Simulation summary

## GaAl2PSb2 [#8]
PBE results
me*: 0.22 m_e

## GaYN2 [#115]
PBEsol results
me*: 0.22 m_e

## ScInN2 [#129]
SCAN results
me*: 0.35 m_e

## La2O2Se [P-3m1], +2.25% uniaxial strain along [0001]
PBEsol results
remark: doubtful
me*: 0.82 m_e